reaction Ru(EtCp)2* → Ru(cyclo[C(CHCH3)CHCHCHCH])(EtCp)* + H* on Ru(0001) precovered with 7.5 NH per nm², in-plane cell area 1.59 nm² / harmonic transition-state theory on RPBE//rev-vdW-DF2 (remark: any barrier to entering the layer is left out; may be too fast, as any rise to the separated fragments isn't counted) / log₁₀ of the reaction probability per gas-surface collision at 300 °C, without blocking by the layer: -25.8
AlH2I(ads) → AlHI(ads) + H(ads) on the Mo(110) surface / harmonic transition-state theory on RPBE//rev-vdW-DF2 / log10 γ at 300 °C, γ = reaction probability per gas-surface collision: 0.0
reaction Rh(C2H4)2(Cp)* → Rh(C2H4)(Cp)* + C2H4* on Rh(111) precovered with 3.8 NH per nm², in-plane cell area 1.57 nm² / harmonic transition-state theory on r2SCAN+rVV10//rev-vdW-DF2 (remark: the same calculation in rev-vdW-DF2 missed its lab check on clean surfaces' barriers; any barrier to entering the layer is left out; only an estimate, as no saddle converged; the slab's lower magnetic state isn't used; may be too fast, as any rise to the separated fragments isn't counted) / log₁₀ of the reaction probability per gas-surface collision at 300 °C, without blocking by the layer: -2.0
reaction Al(iPr-amd)Cl2* → Al(iPr-amd)Cl* + Cl* on Al/Co-terminated CoAl(110), iPr-amd: N,N'-diisopropylacetamidinate / harmonic transition-state theory on RPBE//rev-vdW-DF2 / log10 γ at 300 °C, γ = reaction probability per gas-surface collision: -17.5
the reaction AlH2Cl* → AlH2* + Cl* on Al/Ir-terminated IrAl(110) / harmonic transition-state theory on optB88-vdW//rev-vdW-DF2 (remark: the same calculation in rev-vdW-DF2 missed its lab check on barriers) / log10 γ at 300 °C, γ = reaction probability per gas-surface collision: 0.0
decomposition of Si3H8* to SiH3SiH2SiH2* + H* over silicon-terminated tetragonal MoSi2(112) with preadsorbed oxygen (12.1 atoms/nm²), in-plane cell area 1.24 nm² / harmonic transition-state theory on optB88-vdW//rev-vdW-DF2 (remark: the same calculation in rev-vdW-DF2 missed its lab check on clean surfaces' barriers; the layer has a lower arrangement that the search missed; the surface itself rearranges; may include a further rebuilding of the surface; any barrier to entering the layer is left out; the saddle is mainly another motion than the bond's breaking) / log₁₀ of the reaction probability per gas-surface collision at 300 °C, without blocking by the layer: -5.6
the reaction O2* → 2 O* on Ir(111) precovered with 1.9 CH2CHCH2 per nm², 1.03 nm² cell / harmonic transition-state theory on RPBE//rev-vdW-DF2 (remark: any barrier to entering the layer is left out) / log₁₀ of the reaction probability per gas-surface collision at 300 °C, without blocking by the layer: 0.0
the reaction AlH3(N(CH3)3)* → AlH2(N(CH3)3)* + H* on Al-terminated θ-CuAl2(001) precovered with 2.2 dmap per nm², 1.83 nm² cell, dmap: 1-dimethylamino-2-propoxide / harmonic transition-state theory on optB88-vdW//rev-vdW-DF2 (remark: the same calculation in rev-vdW-DF2 missed its lab check on clean surfaces' barriers; the saddle has no imaginary mode on a rigid slab; the surface itself rearranges; may be too fast, as any rise to the separated fragments isn't counted) / log₁₀ of the reaction probability per gas-surface collision at 300 °C, without blocking by the layer: -1.7
reaction Al(C2H5)3* → Al(C2H5)2* + C2H5* on Al/Ni-terminated NiAl(110) precovered with 6.4 CO per nm², in-plane cell area 0.94 nm² / harmonic transition-state theory on RPBE//rev-vdW-DF2 (remark: the saddle has no imaginary mode on a rigid slab; may be too fast, as any rise to the separated fragments isn't counted) / log₁₀ of the reaction probability per gas-surface collision at 300 °C, without blocking by the layer: -25.2
TiBr4* dissociation to TiBr3* + Br* over Cl-precovered (10.3 nm⁻²), Si-terminated C54-TiSi2(111), in-plane cell area 1.36 nm² / harmonic transition-state theory on rev-vdW-DF2 (remark: this method missed its lab check on clean surfaces' barriers; the layer has a lower arrangement that the search missed; the saddle has no imaginary mode on a rigid slab; the surface itself rearranges; counts from the reactant's rearranged layer; the top may be too high, as its layer is in a higher form than the reactant's; may include a further rebuilding of the surface; may be too fast, as any rise to the separated fragments isn't counted) / log₁₀ of the reaction probability per gas-surface collision at 300 °C, without blocking by the layer: -10.6
reaction H2* → 2 H* on Al/Sc-terminated Al3Sc(111) precovered with 13.8 N per nm², in-plane cell area 1.16 nm² / harmonic transition-state theory on optB88-vdW//rev-vdW-DF2 (remark: the same calculation in rev-vdW-DF2 missed its lab check on clean surfaces' barriers; the surface itself rearranges; counts from the reactant's rearranged layer; the layer is metastable) / log₁₀ of the reaction probability per gas-surface collision at 300 °C, without blocking by the layer: -8.6
reaction Ru(acac)3* → Ru(acac)2* + acac* on Al-terminated RuAl(100) precovered with 1.2 acac per nm², 1.61 nm² cell, acac: acetylacetonate / harmonic transition-state theory on r2SCAN+rVV10//rev-vdW-DF2 (remark: the same calculation in rev-vdW-DF2 missed its lab check on clean surfaces' barriers; the path may rise further; any barrier to entering the layer is left out; only an estimate, as no saddle converged; may be too fast, as any rise to the separated fragments isn't counted) / log₁₀ of the reaction probability per gas-surface collision at 300 °C, without blocking by the layer: 0.0